DFT results

PET-MAD run on (001) tetragonal Co2DyB2 surface (I4/mmm) finished: adsorption energy of intact N2 from a machine-learned potential, with geometries optimized by the same potential = -0.75 eV, dissociative adsorption energy of N2 with fragments on neighboring sites, relaxed and evaluated with a machine-learned potential = -2.37 eV
DFT (LDA) run on triclinic Ac8As8O25 (P1) finished: magnetic moment = 0.0 μB per atom